Formula; Symmetry; System; Functional; EA [eV]
LaY3Se6 (001) surface; P21/m, #11; terminated by half a layer of Y, with Se beneath, from the bulk band edges; hybrid DFT (HSE06); 3.64
La4Ga2O9 (010) surface; P21/c, #14; terminated by 2 Ga, with 2 O, half a layer of O, 2 O and 2 La beneath, from the bulk band edges; hybrid DFT (HSE06); 1.30
YBO2Te (100) surface; Cmc21, #36; YBO2Te-terminated, with YBO2Te beneath, from the bulk band edges; DFT (r2SCAN); 2.65
BaBOF3 (010) surface; P21/c, #14; F-terminated, with B beneath, from the bulk band edges; DFT (r2SCAN); 2.11
theophrastite (nickel hydroxide); -; (0001) face, H-terminated, with O beneath, from the bulk band edges; hybrid DFT (HSE06); -0.70
BaMn3(PO4)3 (110) surface; Imma, #74; terminated by half a layer of Mn, with O beneath, from the bulk band edges; hybrid DFT (HSE06); 5.00
Ca2Al(SO4)2ClF2·4H2O; I4/m; (100) surface, ending in O over O2H2, from the bulk band edges; hybrid DFT (HSE06); 1.29
WSiO5 (10-1) surface; C2/c, #15; terminated by half a layer of SiO, with O beneath, from the bulk band edges; hybrid DFT (HSE06); 6.38
MgPdO3 (10-14) surface; R3c, #161; terminated by half a layer of O, with O and Pd beneath, from the bulk band edges; hybrid DFT (HSE06); 5.99
C20H12FeN8Pd; P-1; (110) surface, ending in N (out of C2HN) over H, H, C2H (out of C2HN) and C, from the bulk band edges; r2SCAN+rVV10; 3.57
Ba3In2O5F2; I4/mmm; (105) surface, ending in half a plane of BaIn2O2 over Ba, from the bulk band edges; hybrid DFT (HSE06); 0.65
Ca2NiN2 (001) surface; I4/mmm, #139; Ca-terminated, with N beneath, from the bulk band edges; hybrid DFT (HSE06); 1.08
Sr6TiO8 (100) surface; Fm-3m, #225; O-terminated, with Sr4O2 beneath, from the bulk band edges; hybrid DFT (HSE06); -0.16
Ba2Ti3O8 (100) surface; C2/m, #12; Ba-terminated, with O beneath, from the bulk band edges; hybrid DFT (HSE06); -0.97
ZrS3 (zirconium trisulfide); Cmcm, #63; (170) face, S-terminated, with S, Zr, S, S, S, S, Zr, S and Zr beneath, from the bulk band edges; r2SCAN+rVV10; 4.75
MgAs2 (100) surface; I4122, #98; As-terminated, with 2 Mg beneath, from the bulk band edges; hybrid DFT (HSE06); 4.42